Calculated properties

At the RPBE-D3//r2SCAN+rVV10 level, H$_2$O$_2$ on the Si(100)-(2×1):H surface, one H on every dimer atom (intact molecule, surface coverage 0.85 nm^-2) (remark: not checked against measurements; at best metastable, as a reacted form is lower in r2SCAN+rVV10) shows an adsorption energy E$_{ads}$ (negative = exothermic) of -0.21 eV.

According to vdW-DF2, tricarbonyl(2,3-dimethylbutadiene)ruthenium adsorbed on bare Mo(110) (coverage 0.89 per nm², intact) (remark: the same calculation in r2SCAN+rVV10 missed its lab check; at best metastable, as a reacted form is lower in r2SCAN+rVV10) has an adsorption energy E$_{ads}$ (negative = exothermic) of -2.61 eV.

At the rev-vdW-DF2 level, Rh(CH$_2$CHCH$_2$)(CO)$_2$ on Si-terminated RhSi(011) (MnP prototype, axes b < a < c) (remark: this method missed its lab check) shows an E$_{ads}$ (negative if bound) of -2.82 eV and a formation energy w.r.t. Rh(s) + CH$_4$(g) + H$_2$O(g) + H$_2$(g) of 4.85 eV.

At the HSE06-D3//r2SCAN+rVV10 level, HCl on unpassivated hexagonal La$_2$O$_3$(0001) (intact molecule, surface coverage 0.83 nm^-2) (remark: not checked against measurements; at best metastable, as a reacted form is lower in r2SCAN+rVV10) shows an adsorption energy E$_{ads}$ (negative = exothermic) of -0.31 eV.

According to r2SCAN+rVV10, OH adsorbed on hydroxylated α-Al2O3(0001), with 15.3 bridging OH per nm² (intact molecule, surface coverage 0.73 nm^-2) (remark: not checked against measurements; at best metastable, as a reacted form is lower in r2SCAN+rVV10) has an adsorption energy E$_{ads}$ (negative = exothermic) of -0.61 eV.

According to ωB97M-V//r2SCAN+rVV10, BCl$_3$ on a-Si$_3$N$_4$ with 4.3 NH$_2$ and 4.3 NH per nm² (intact molecule, surface coverage 0.86 nm^-2) (remark: not checked against measurements; one small patch, and a learned potential made the glass; the surface is metastable, as it has a lower form) has an adsorption energy E$_{ads}$ (negative = exothermic) of -1.88 eV.

According to ωB97M-V//r2SCAN+rVV10, Mn(EtCp)2 adsorbed on α-cristobalite SiO2(101) with 4.9 single silanols per nm² (intact molecule, surface coverage 0.61 nm^-2) (remark: the same calculation in r2SCAN+rVV10 missed its lab check) has an adsorption energy E$_{ads}$ (negative = exothermic) of -1.08 eV.

According to optB88-vdW//rev-vdW-DF2, Al(N(CH$_3$)$_2$)Cl$_2$ on the Al/Ir-terminated IrAl(110) surface (remark: the same calculation in rev-vdW-DF2 missed its lab check) has an E$_{ads}$ (negative if bound) of -2.61 eV and a formation energy relative to Al(s), CH$_4$(g), NH$_3$(g), HCl(g) and H$_2$(g) of -3.45 eV.

At the r2SCAN+rVV10 level, O2 adsorbed on fluorinated monoclinic HfO2(001), with 7.6 bridging F per nm² (coverage 0.95 per nm², intact) (remark: not checked against measurements; one of several forms of this termination; the surface is metastable, as it has a lower form) shows an adsorption energy E$_{ads}$ (negative = exothermic) of -0.29 eV.

At the rev-vdW-DF2 level, CH3CCH adsorbed on Mo/Si-terminated tetragonal MoSi2(110) (remark: this method missed its lab check) shows an E$_{ads}$ (negative if bound) of -2.97 eV and a formation energy (reference species: CH$_4$(g), H$_2$(g)) of 1.87 eV.

At the optB88-vdW//rev-vdW-DF2 level, adsorbed BH$_3$ on Ru(10-11) (remark: the same calculation in rev-vdW-DF2 missed its lab check) shows an E$_{ads}$ (negative if bound) of -2.79 eV.

At the r2SCAN+rVV10 level, MoF$_6$ on clean CoSi$_2$(111) with a Si-Co-Si trilayer termination (intact molecule, surface coverage 0.91 nm^-2) (remark: not checked against measurements; partly dissociated, with a bond stretched by over 18%; distant slab atoms move, so it may depend on the cell's size; at best metastable, as a reacted form is lower in r2SCAN+rVV10) shows an adsorption energy E$_{ads}$ (negative = exothermic) of -2.92 eV.

According to HSE06-D3//r2SCAN+rVV10, H$_2$S on the monoclinic ZrO$_2$(-111) facet, hydroxylated with 2.3 terminal and 2.3 bridging OH per nm² and carrying 2.3 H$_2$O per nm² (intact molecule, surface coverage 0.75 nm^-2) (remark: not checked against measurements) has an adsorption energy E$_{ads}$ (negative = exothermic) of -0.73 eV.

According to r2SCAN+rVV10, CF$_2$ on clean W(110) (intact molecule, surface coverage 0.88 nm^-2) (remark: this method missed its lab check; at best metastable, as a reacted form is lower in r2SCAN+rVV10) has an adsorption energy E$_{ads}$ (negative = exothermic) of -2.79 eV.

At the RPBE level, H2 adsorbed on bare NiAl(110) (coverage 1.08 per nm², intact) (remark: the same calculation in r2SCAN+rVV10 missed its lab check) shows an adsorption energy E$_{ads}$ (negative = exothermic) of 0.21 eV.

According to RPBE-D3//r2SCAN+rVV10, SiMe3Cl adsorbed on bare rutile TiO2(110) (coverage 0.87 per nm², intact) (remark: not checked against measurements; depends on the slab's thickness; at best metastable, as a reacted form is lower in r2SCAN+rVV10) has an adsorption energy E$_{ads}$ (negative = exothermic) of -0.83 eV.